First-principles data

NbGe2Sb [R3m] (on the lattice of VGe2Sb) was studied in PBEsol, where its mean density of states in a window of roughly ±0.2 eV centred on E_F equals 0.488 states/eV per atom and its average band velocity magnitude at E_F equals 3.842 10⁵ m/s.